Computed values

Crystal & Space group & Case & expt. & Method & Remark & Surface energy [J/m2] \\
\hline
MgSb$_{2}$ & P2$_{1}$/m & (0 1 0) facet, 8.1 Å thin film & - & PET-OMat-S (machine-learned potential) & - & 0.2 \\
ordered Zr$_{0.5}$Ti$_{0.5}$Si & Pmn2$_{1}$ & (1 0 0) facet, 9.2 Å thin film & - & DFT (PBEsol) & - & 2.1 \\
arsenopyrite-type RuSbTe & P2$_{1}$/c & (0 0 1) facet, 6.1 Å thin film & - & DFT-LDA & doubtful: it includes the strain energy of another functional's geometry & 1.0 \\
VTaO$_{4}$ & Cmmm & (1 0 0) facet, 6.6 Å thin film & - & DFT (PBEsol) & - & 0.9 \\
B2 CoFe & Pm-3m & (110) surface, 12.1 Å film & - & PET-OMat-S (machine-learned potential) & - & 2.3 \\
PbSb$_{2}$O$_{6}$ & P$\bar{3}$1m & (11$\bar{2}$0) facet, 5.4 Å thin film & - & WC & doubtful: it includes the strain energy of another functional's geometry & 1.0 \\
Al$_{6}$WTi & C2/m & (0 1 0) facet, 5.7 Å thin film & - & EAM (force field) & - & 1.0 \\
Ti & Fm-3m & (111) surface, 19.0 Å film & Ti (phase not stated): mean surface energy = 1.7 J/m² (high temperature, printed temperature unit doubtful) & DFT (PBE) & - & 1.8 \\
ordered ZnS$_{0.5}$Se$_{0.5}$ & R3m & (11$\bar{2}$0) facet, 7.8 Å thin film & - & PET-OMat-S (machine-learned potential) & - & 0.3 \\
MoCrSi2 & P21 & (001) surface, 9.4 Å film & - & PET-OMat-S (machine-learned potential) & - & 2.1 \\
AuAg & Pmmn & (010) surface, 12.1 Å film & - & DFT (PBEsol) & - & 1.2 \\
Bi$_{2}$Pt & I4/mmm & (1 0 0) facet, 6.8 Å thin film & - & DFT-LDA & doubtful: it includes the strain energy of another functional's geometry & 0.8 \\
VHfGe & I4/mmm & (0 0 1) facet, 7.2 Å thin film & - & DFT-LDA & doubtful: it includes the strain energy of another functional's geometry & 1.9 \\
Ba & Fm$\bar{3}$m & (1 1 1) facet, 3.6 Å thin film & - & DFT-LDA & - & 0.5 \\
NaAgO2 & C2/m & (100) surface, 8.4 Å film & - & PBEsol+D3(BJ) & doubtful: it includes the strain energy of another functional's geometry & 0.7 \\
IrMn$_{3}$ & P6$_{3}$/mmc & (0001) facet, 4.0 Å thin film & - & DFT (PBE) & doubtful: it includes the strain energy of another functional's geometry & 2.8 \\
chalcopyrite InLiTe$_{2}$ & I$\bar{4}$2d & (1 1 0) facet, 6.9 Å thin film & - & DFT (PBE) & - & 0.3 \\
Ni2MgSn & Fm-3m & (110) surface, 8.6 Å film & - & r2SCAN meta-GGA & - & 1.1 \\
AlB2-type YB$_{2}$ & - & (11$\bar{2}$0) facet, 9.8 Å thin film & - & DFT (PBEsol) & - & 2.3 \\
MgNiO2 & R-3m & (11-20) surface, 6.0 Å film & - & DFT (PBE) & doubtful: it includes the strain energy of another functional's geometry & 2.0 \\
scheelite-type YVO4 & I41/a & (001) surface, 8.5 Å film & - & revPBE & doubtful: it includes the strain energy of another functional's geometry & 0.5 \\
Pb$_{3}$SeTe$_{2}$ & P$\bar{3}$m1 & (11$\bar{2}$0) facet, 6.8 Å thin film & - & DFT (PBE) & - & 0.4 \\
Al$_{6}$Ga & C2/m & (1 0 0) facet, 14.1 Å thin film & - & MACE-MPA-0 (machine-learned potential) & - & 0.9 \\
rock-salt RbBr & Fm-3m & (001) surface, 6.8 Å film & - & PET-MAD-S 1.6 (machine-learned potential) & - & 0.1 \\